Computed values

DD-PBE0 on HSE06 geometries run on zinc-blende InP (space group F-43m), substitutional Si on the In site complexed with interstitial H (Si_In–H_i), charge +1, spin 1/2, about C3v symmetry, nucleus: In with 4 P at 2.54 to 2.55 Å, 2.55 Å from the atom with the most spin, mean of 3 alike (remark: this charge is never the stable one; the isotropic part lacks core polarization) finished: isotropic hyperfine coupling constant a_iso for ¹¹⁵In = -37.8 MHz, b(¹¹⁵In) (A∥ = a + 2b) = -1.16 MHz
DD-PBE0 on HSE06 geometries run on cubic In2O3, substitutional Ga on the In site complexed with substitutional Mo on the In site (GaIn–MoIn), charge +2, spin 1/2, on the In site with 6 O at a mean 2.19 Å and the In site with 6 O at a mean 2.19 Å, about C1 symmetry, nucleus: In with 6 O at 2.12 to 2.29 Å, 3.38 Å from the atom with the most spin (remark: the isotropic part lacks core polarization) finished: isotropic hyperfine coupling constant a_iso for ¹¹⁵In = 190 MHz, b(¹¹⁵In) (A∥ = a + 2b) = 4.75 MHz
DFT-HSE06 run on baddeleyite-type HfO2, substitutional F on the O site complexed with substitutional In on the Hf site (FO–InHf), charge +1, spin 1/2, on the O site with 3 Hf at a mean 2.08 Å, about C1 symmetry, nucleus: In with 6 O at 2.09 to 2.31 Å and 1 F at 2.38 Å, part of the defect, 2.2 Å from the atom with the most spin (remark: the isotropic part lacks core polarization) finished: isotropic hyperfine coupling constant a_iso for ¹¹⁵In = -82.3 MHz, b(¹¹⁵In) (A∥ = a + 2b) = -1.58 MHz
r2SCAN on HSE06 geometries run on InGaZnO4 (space group P2/m), W on In's site next to a vacancy of Zn, Ga and Zn ordered in rows, charge 0, spin 1/2, on the In site with 6 O at a mean 2.19 Å, about C1 symmetry, nucleus: In with 6 O at 2.15 to 2.22 Å, 3.32 Å from the atom with the most spin (remark: sensitive to the k-mesh; rough, as it's sensitive to the k-mesh; the isotropic part lacks core polarization) finished: isotropic hyperfine coupling constant a_iso for ¹¹⁵In = 248 MHz, b(¹¹⁵In) (A∥ = a + 2b) = 2.56 MHz